[HISS] S vacancy decorated with 2 H atoms in the interfacial region of amorphous SiO2 on monolayer MoS2, d = 1.5 Å from interface 1 into ML MoS2 (remark: one site in one model; a broken-symmetry spin state; not checked against measurements): passivation energy gain relative to 2 free H atoms (positive = bound), for charge -1 both with and without the added atoms = 4.82 eV
[HISS] an O vacancy with added 2 H near the interface of amorphous La2O3 on amorphous SiO2, 6.0 Å into the amorphous SiO2 from interface 1 (remark: one site in one model; the passivant doesn't stay bonded at the defect; not checked against measurements): passivation energy gain relative to 2 free H atoms (positive = bound), for charge +2 both with and without the added atoms = 6.53 eV
[r2SCAN meta-GGA] O-vacancy–2H complex near the interface of an orthorhombic HfO2(100) layer on amorphous SiO2, offset 0.3 Å from interface no. 1 toward the interior of the orthorhombic HfO2 (remark: one site in one model; not checked against measurements): passivation energy gain relative to 2 free H atoms (positive = bound), for charge 0 both with and without the added atoms = 5.10 eV, binding energy (positive if bound) relative to 2 free H atoms (Fermi level at the CBM of orthorhombic HfO2) = 3.86 eV